r2SCAN gives BaSr4Au2O8 (space group I4/mmm) a mh* (harmonic average over directions) of 1.532 mₑ and a mixing enthalpy with respect to I4/mmm Ba5Au2O8 and I4/mmm Sr5Au2O8 of -7.266 meV/atom.